Simulation summary

Task: estimate the r2SCAN+rVV10 result for LiSiS2 (P2/c).
Answer: calculated bandgap 3.08 eV

Q: What does rev-vdW-DF2 give for CaBi2Se4 (R-3m)?
A: The calculated bandgap is 0.63 eV.

Task: estimate the r2SCANh result for KCaSiO3(OH) (P21).
Answer: calculated bandgap 5.92 eV

Q: What does HSE06 give for monoclinic Ga2Te2S (Cc)?
A: The calculated bandgap is 2.36 eV.